DFT results

Calculations on La2AgScTe5 (space group Cmc21) with r2SCAN+rVV10 yield a centre of gravity of the occupied Sc 3d states with respect to the top of the valence band of -2.52 eV, a number of electrons in occupied 5s states per Te atom of 1.7, a centre of gravity of the occupied Te 5s states with respect to the top of the valence band of -11.22 eV, a number of electrons in occupied 5p states per Te atom of 4.6 and a centre of gravity of the occupied Te 5p states with respect to the top of the valence band of -2.78 eV.
With r2SCAN+rVV10, we obtain for GaNaSeS (space group I2$_1$2$_1$2$_1$) a centre of gravity of the occupied S 3p states with respect to the top of the valence band of -1.96 eV.
Calculations on OsTlNa$_2$Br$_8$ (space group P2/m) with r2SCAN+rVV10 yield a centre of gravity of the occupied Br 4p states with respect to the top of the valence band of -2.90 eV.
Calculations on GdNaTe$_4$ (space group P4/nbm) with r2SCAN+rVV10 yield a centre of gravity of the occupied Te 5p states with respect to the top of the valence band of -3.02 eV.
Calculations on GaCs$_3$Se$_3$ (space group C2/m) with r2SCAN+rVV10 yield a centre of gravity of the occupied Se 4p states with respect to the top of the valence band of -0.99 eV.
With r²SCAN, we obtain for HoHTe (space group P$\bar{6}$m2) a centre of gravity of the occupied Te 5p states with respect to the top of the valence band of -2.48 eV.
With r2SCAN+rVV10, we obtain for K3CrPu2Se6 (space group C2/m) a centre of gravity of the occupied Pu 5f states with respect to the top of the valence band of -0.85 eV, a number of electrons in occupied 4p states per Se atom of 4.7 and a centre of gravity of the occupied Se 4p states with respect to the top of the valence band of -2.73 eV.
With r2SCAN+rVV10, we obtain for Pu$_2$LiK$_3$S$_6$ (space group C2/m) a centre of gravity of the occupied S 3p states with respect to the top of the valence band of -1.84 eV.